Calculated properties

Fm-3m NaF(100) on P63/m LaBr3(10-10), fit 2
functional: r2SCAN+rVV10 with HSE06 band edges
valence-band offset (NaF minus LaBr₃): -0.655 eV
conduction-band offset (NaF minus LaBr₃): 3.78 eV

Fm-3m CoO(100) on Fm-3m CrN(100)
functional: r2SCAN+rVV10 with HSE06 band edges
valence-band offset (CoO minus CrN): -0.989 eV
conduction-band offset (CoO minus CrN): 1.01 eV

cubic MgS(100)/tetragonal SrO₂(001) heterojunction
functional: r2SCAN+rVV10 with HSE06 band edges
valence-band offset (MgS minus SrO₂): 1.22 eV
conduction-band offset (MgS minus SrO₂): 0.353 eV

R-3m Sb2Te3(0001) on Cmc21 Ag5SbS4(110)
functional: r2SCAN+rVV10 with HSE06 band edges
valence-band offset (Sb₂Te₃ minus Ag₅SbS₄): 1.18 eV
conduction-band offset (Sb₂Te₃ minus Ag₅SbS₄): -0.0837 eV

Mg–a-HfO₂ interface
functional: r2SCAN with HSE06 band edges
remark: a learned potential made the glass; doubtful
hole barrier height: 4.64 eV

amorphous SiO2/HfO2 with an oxide layer of 50% Be and 50% Ta
functional: r2SCAN
remark: a learned potential made the glass
threshold voltage shift ΔVth: 0.034 V
increase in total thickness (Δd): 2.18 angstrom
formation energy E_f per cation (crystalline oxide reference): 0.367 eV

4H SiC(11-20) on P63mc GaN(11-20), fit 2
functional: r2SCAN+rVV10
work of separation (WoS): 4.34 J m-2
d_min (film–substrate): 1.79 angstrom
interface dipole potential: 0.897 eV

film of face-centered cubic Pt(111) on body-centered cubic Ta(110)
functional: r2SCAN+rVV10
work of separation (WoS): 5.97 J m-2
d_min (film–substrate): 2.53 angstrom
junction contact potential: 0.733 eV